| Crystal | Space group | Case | Theory | Remark | Result | experiment |
|---|---|---|---|---|---|---|
| Al₄Co₅Fe₂Mn | I4/mmm | - | r2SCAN | - | net magnetic moment μ 1.24 μB/atom | - |
| MgAgAl4 | C2/m | - | r2SCAN | - | a-axis length 4.987 Å; b-axis lattice constant 8.679 Å; c-axis lattice parameter 5.034 Å; mass density 3.885 g/cm3; mean nearest-neighbour (NN) spacing 2.848 Å; lattice parameter β (conventional cell) 109.6 deg | - |
| CsLaS₂ | P6₃/mmc | - | r2SCAN | - | lowest zone-centre optic mode frequency (negative when imaginary) 36.01 1/cm | - |
| S₄Sc₃Y | Pm-3m | - | PET-OMAD-S (machine-learned potential) | - | Hill shear modulus 51.94 GPa; VRH Young's modulus 133.6 GPa; highest phonon frequency at q = 0 for the cell used in the calculation 377.3 1/cm; ΔE_mix vs. Fm-3m ScS and Fm-3m YS 32.54 meV per atom; Poisson's ratio (Voigt–Reuss–Hill average) 0.286; longitudinal wave velocity of the polycrystalline aggregate 6.535 km s⁻¹ | - |
| AuCl₃CsK₃ | Pm-3m | biaxially strained by +1.5% in the (111) plane | PBEsol | - | strain energy Es 0.926 meV per atom; average of the two in-plane principal stresses (tension taken as positive) 0.278 GPa | - |
| Ba₃O₉PbTa₂ | P-3m1 | - | AM05 | - | calculated band-gap energy 2.77 eV | - |
| Ga₂SSe | R3m | biaxially strained by +2% in the (0001) plane | PET-OMAD-S+D3(BJ) (machine-learned potential) | - | strain energy Es 6.568 meV per atom; average of the two in-plane principal stresses (tension taken as positive) 2.368 GPa | - |
| epsilon-tantalum nitride | P-62m | P = 2 GPa | HSE06 | - | mean density of states in a window of roughly ±0.2 eV centred on EF 0.066 states/eV per atom | - |
| AgHg₂ScSe₄ | I-42m | - | CAM-B3LYP | - | calculated band-gap energy 3.91 eV | - |
| CeMgSn | I4/mmm | biaxially strained by +3% in the (100) plane | r2SCAN | - | net magnetic moment μ 0.39 μB/atom | - |
| AgBa₂CuO₈ | P1 | - | HSE06 | - | formation energy per atom -0.91 eV per atom | - |
| Cs₂Li₂MgS₄Zn | C222 | - | PBE0 | - | mean atomic volume 24.1 Å³/atom | - |
| Al₂Ga₃N₄P | R3m | - | SevenNet-l3i5 (machine-learned potential) | without LO-TO splitting | highest phonon wavenumber at q = 0 (without LO–TO splitting) 729 1/cm | - |
| AgLuZn | P-62m | - | PBEsol | - | Hill shear modulus 38.55 GPa; VRH Young's modulus 101.2 GPa; c11 136.0 GPa; c12 57.28 GPa; c13 78.29 GPa; c33 112.4 GPa | - |
| Al₂Mo₅W | P-4m2 | - | r2SCAN+D3(BJ)+SOC | - | mean atomic volume 15.0 Å³/atom | - |
| AgHgMg₂Zn₂ | C2/m | - | r2SCAN | - | mean density of states in a window of roughly ±0.2 eV centred on EF 0.251 states/eV per atom | - |
| Ag₂Pd₃Sn₂ | R3m | - | r2SCAN | - | mean atomic volume 18.3 Å³/atom | - |
| Al₂PSb | Pmc2₁ | biaxially strained by -0.5% in the (001) plane | HSE06 | - | calculated minimum direct energy gap 1.462 eV | - |
| C₃GeSnV₃ | Amm2 | - | r2SCAN | - | formation energy per atom 0.35 eV per atom | - |
| Ir₇Rh₂ | P-31m | - | HSE06 | - | calculated band-gap energy 0.00 eV | - |
| CaCu₂S₂Se₂Si | Fmm2 | - | r2SCAN | - | Hill shear modulus 23.58 GPa; VRH Young's modulus 63.02 GPa; Poisson's ratio (Voigt–Reuss–Hill average) 0.337; longitudinal wave velocity of the polycrystalline aggregate 4.826 km s⁻¹; vt (polycrystal) 2.396 km s⁻¹ | - |
| BiSbTe₆Y₂ | Pm | - | PBEsol | without LO-TO splitting | highest phonon wavenumber at q = 0 (without LO–TO splitting) 161 1/cm | - |
| Al₂F₈Mg | C2/m | - | rVV10 | - | formation energy per atom -3.59 eV per atom | - |
| wurtzite cadmium selenide | - | uniaxial ε_[1-100] = +2%, ε⊥ = 0 | HSE06 | - | calculated band-gap energy 1.49 eV | unstrained CdSe (P63mc): band gap = 1.7 eV (bulk) |